We ran r²SCAN on Sr2Ag3InSn4 (P-4m2) and found that its wavelength of the reflectance dip is 650 nm and its minimum reflectance of the dip is 50 %.